Computed values

One impact of a neutral 25 eV Ar atom on β-Si3N4(0001) with 6.0 NH2 and 6.0 NH groups per nm², Cl-substituted at 6.0 NH2 sites per nm² (incident along the normal, aimed at a point 0.1 Å from the highest Si atom, on a line that passes 1.00 Å from Cl 1.7 Å above the top and 0.10 Å from Si 0.1 Å below the top, slab at 0 K) was studied in r2SCAN molecular dynamics (remark: not checked against measurements; one trajectory, not a mean), where its Ar kinetic energy after reflection equals 2.32 eV, its energy ratio E1/E0 of the scattered Ar projectile equals 9.3 %, its exit angle of the scattered Ar from the surface normal equals 28 degrees and its total scattering angle of reflected Ar with respect to the incident beam direction equals 152 degrees. Within r2SCAN molecular dynamics, one impact of a neutral 35 eV Ar atom on silicon (100) (clean p(2×2) buckled-dimer starting surface, added chlorine coverage 10.2 nm⁻²) (incident along the normal, aimed at a point 0.1 Å from the middle of the widest gap between the top atoms, on a line that passes 0.29 Å from Cl 1.1 Å below the top and 0.60 Å from Si 3.0 Å below the top, slab at 0 K) (remark: not checked against measurements; one trajectory, not a mean) is found to have an Ar kinetic energy after reflection of 0.51 eV, an energy ratio E1/E0 of the scattered Ar projectile of 1.5 %, an exit angle of the scattered Ar from the surface normal of 35 degrees and a total scattering angle of reflected Ar with respect to the incident beam direction of 145 degrees. One impact of a neutral 75 eV Ar atom on W(110) without adsorbates (incident along the normal, aimed at a point 0.1 Å from the highest W atom, on a line that passes 0.10 Å from W at the top and 1.48 Å from W 2.1 Å below the top, slab at 0 K) was studied in r2SCAN molecular dynamics (remark: one trajectory, not a mean), where its Ar kinetic energy after reflection equals 34.79 eV, its energy ratio E1/E0 of the scattered Ar projectile equals 46.4 %, its exit angle of the scattered Ar from the surface normal equals 13 degrees and its total scattering angle of reflected Ar with respect to the incident beam direction equals 167 degrees. Within r2SCAN molecular dynamics, one impact of a neutral 50 eV Ar atom on amorphous SiO2 functionalized with 2.1 trimethylsilyloxy and 2.1 OH groups per nm² (incident along the normal, aimed at a point 0.1 Å from the highest Si atom, on a line that passes 1.55 Å from H 1.8 Å above the top and 1.67 Å from H 1.9 Å above the top, slab at 0 K) (remark: not checked against measurements; the total energy wasn't well conserved; one trajectory, not a mean; a learned potential made the glass) is found to have an Ar kinetic energy after reflection of 1.37 eV and an energy ratio E1/E0 of the scattered Ar projectile of 2.7 %. One impact of a neutral 25 eV Ar atom on bare monoclinic ZrO2(-111) (incident along the normal, aimed at a point 0.1 Å from the highest Zr atom, on a line that passes 1.71 Å from O at the top and 0.10 Å from Zr 0.9 Å below the top, slab at 0 K) was studied in r2SCAN molecular dynamics (remark: not checked against measurements; one trajectory, not a mean), where its Ar kinetic energy after reflection equals 5.74 eV, its energy ratio E1/E0 of the scattered Ar projectile equals 23.0 %, its exit angle of the scattered Ar from the surface normal equals 15 degrees and its total scattering angle of reflected Ar with respect to the incident beam direction equals 165 degrees.